First-principles data

Calculations on 4-atom In cluster on the Pt(111) surface (lowest-energy flat-lying configuration) with r2SCAN+rVV10 (remark: the program warned about an electronic state) yield a minimum In–In distance within the cluster of 3.24 angstrom, a shortest interatomic distance to Pt in the surface of 2.66 angstrom, a net atomic charge summed over the cluster, Bader method of 2.19 e, a total Hirshfeld spin moment of the cluster of 0.0 μ_B and a binding energy of the cluster to the surface, relative to the free cluster in the same frozen geometry (positive if bound) of 12.64 eV.
Calculations on a supported In_4 cluster on bare TiC(100) (lowest-energy 3D or upright configuration) with r2SCAN+rVV10 yield a minimum In–In distance within the cluster of 2.99 angstrom, a shortest interatomic distance to C in the surface of 2.26 angstrom, a net atomic charge summed over the cluster, Bader method of 0.67 e, a total Hirshfeld spin moment of the cluster of 0.2 μ_B and a binding energy of the cluster to the surface, relative to the free cluster in the same frozen geometry (positive if bound) of 5.10 eV.